compound  method  remark  adatom adsorption energy at the lower step edge, referenced to the isolated atom (negative if bound) [eV]
a single Zr adatom at a close-packed step of Pt(100)  RPBE  the same calculation in r2SCAN+rVV10 missed its lab check on metal adatoms; the adatom is metastable, as it's lower once it enters or rearranges the surface  -8.712